Calculated properties

TASK predicts that AlPSSe$_{3}$ in No. 1 has a calculated max. energy gap near E$_{F}$ of 2.554 eV and a calculated gap between the highest occupied and lowest unoccupied levels of 2.554 eV.

TPSS predicts that Pb$_{2}$TiSnO$_{6}$ in No. 107 has a harmonic average of the effective mass of holes over crystal directions of 0.618 m0.

PET-OMat-S (machine-learned potential) gives PbSn$_{2}$SSe$_{2}$ in No. 139 a C$_{44}$ of 9.04 GPa, a ν$_{H}$ of 0.308, a longitudinal sound velocity v$_{l}$ (polycrystalline) of 3.437 km/s, an isotropic aggregate V$_{S}$ of 1.810 km/s and a θ$_{D}$^el of 199.5 K.

PBEsol predicts that Zn incorporated on the Li sublattice (14-fold site) in Li$_{3}$MgAl$_{4}$ in No. 115 (sublattice concentration 1/12) (remark: doubtful: the cells may differ in a second way, such as a distortion that only some of them made, so their differences needn't come from the stated change) has an average distance from the impurity site to the 14 nearest atoms of 2.959 Å.

r2SCAN+D3(BJ) predicts that a freestanding sheet of Sb$_{2}$SeTe$_{2}$ in No. 2 (2-layer) has an avg. NN distance r$_{NN}$ of 2.921 Å, a thickness between the outermost atoms of 17.59 Å and a mean spacing of neighbouring layers of 10.19 Å.

r2SCAN+D3(BJ) gives a neutral missing P atom in In$_{3}$AlN$_{2}$P$_{2}$ in No. 38 (32-atom simulation cell) a total spin moment m$_{s}$ of the cell of 0.934 μB and a largest atomic spin magnetic moment of 0.073 μB.

r2SCAN predicts that Pb incorporated on the In sublattice (site 1 of 2) in InAlP$_{2}$ in No. 39 (sublattice concentration 1/8) has a unit-cell edge length a of 8.108 Å, a unit-cell edge length b of 8.053 Å, a lattice constant c of 11.38 Å, an average distance from the impurity site to the 4 nearest atoms of 2.694 Å and a lattice volume change on a per-atom basis of 1.233 %.

MACE-MPA-0 (machine-learned potential) predicts that Ti$_{2}$Fe in No. 139 has a bulk modulus B$_{0}$ of 147 GPa.